DFT results

compound & space group & system & theory & remark & Si-29 contact hyperfine constant [MHz] & ²⁹Si anisotropic hyperfine parameter b (with A∥ = a + 2b) [MHz] \\
\hline
α-quartz silicon dioxide & P3221, No. 154 & complex formed by a native O interstitial and a Sn substitutional on Si, charge +1, spin 1/2, about C1 symmetry, nucleus: Si with 4 O at 1.59 to 1.62 Å, 5.17 Å from the atom with the most spin & DD-PBE0 on HSE06 geometries & the isotropic part lacks core polarization & 0.43 & -0.13 \\
4H-SiC & P63mc & O on C's site next to a vacancy of Si, 4H polytype, charge 0, spin 1, on the hexagonal site of C and the quasi-cubic site of Si, about Cs symmetry, nucleus: Si with 4 C at 1.82 to 1.90 Å, 1.82 Å from the atom with the most spin, mean of 2 alike, the lower in isotropic coupling's size of 2 such & PBEsol on HSE06 geometries & the isotropic part lacks core polarization & 8.59 & -0.37 \\
β-Si3N4 & P63/m & O on N's site, charge -2, spin 1/2, on the N site with 3 Si at a mean 1.74 Å, about C1 symmetry, nucleus: Si with 3 N at 1.80 to 1.84 Å, 2.72 Å from the atom with the most spin & DD-PBE0 on HSE06 geometries & this charge is never the stable one; the isotropic part lacks core polarization & 136 & -16.7 \\
sinoite (disilicon dinitride oxide) & - & N vacancy defect, charge +2, spin 1/2, about C1 symmetry, nucleus: Si with 1 O at 1.59 Å and 2 N at 1.69 to 1.70 Å, with the most spin & HSE06 hybrid DFT & this charge is never the stable one; the isotropic part lacks core polarization & -241 & -28.7 \\
elemental silicon-I & - & complex formed by a substitutional N impurity and a substitutional B impurity, charge -1, spin 1/2, about C3v symmetry, nucleus: Si with 1 B at 2.01 Å and 3 Si at 2.36 to 2.38 Å, 2.01 Å from the atom with the most spin, mean of 3 alike & r²SCAN on HSE06 geometries & sensitive to the k-mesh; the isotropic part lacks core polarization & 26.0 & 0.57 \\